{"compound": "NbSr", "space_group": "Cmcm", "method": "r2SCAN", "net magnetic moment μ [Bohr magnetons per atom]": 0.0}
{"compound": "Mg2Li4Na2O5", "space_group": "P42/mnm", "method": "r2SCAN+U", "net magnetic moment μ [Bohr magnetons per atom]": 0.0}
{"compound": "Ta3RuNi4Te4", "space_group": "P2/m", "method": "r2SCAN+rVV10", "net magnetic moment μ [Bohr magnetons per atom]": 0.0}
{"compound": "PdScB", "space_group": "Cmcm", "method": "r2SCAN", "net magnetic moment μ [Bohr magnetons per atom]": 0.0}
{"compound": "Sr2As", "space_group": "P21/c", "method": "r2SCAN+rVV10", "net magnetic moment μ [Bohr magnetons per atom]": 0.0}
{"compound": "Mn2Zn6As2Te5", "space_group": "I-4m2", "method": "r2SCAN+rVV10", "net magnetic moment μ [Bohr magnetons per atom]": 0.0}
{"compound": "chalcopyrite BeGeAs2", "method": "r2SCAN+rVV10", "net magnetic moment μ [Bohr magnetons per atom]": 0.0}
{"compound": "Hf6AlP2", "space_group": "I4/mmm", "method": "r2SCAN+rVV10", "net magnetic moment μ [Bohr magnetons per atom]": 0.0}
{"compound": "VZrTbO6", "space_group": "P-1", "method": "r2SCAN", "remark": "4f moments left out", "net magnetic moment μ [Bohr magnetons per atom]": 0.0}
{"compound": "GaCr3Ti3Ge2", "space_group": "P-62m", "method": "r2SCAN", "net magnetic moment μ [Bohr magnetons per atom]": 0.5}
{"compound": "Sc2MnBaS5", "space_group": "Pmc21", "method": "r2SCAN", "net magnetic moment μ [Bohr magnetons per atom]": 0.0}
{"compound": "VSnMnO6", "space_group": "P2/c", "method": "r2SCAN+U+rVV10", "remark": "the magnetic order is undecided", "net magnetic moment μ [Bohr magnetons per atom]": 0.4}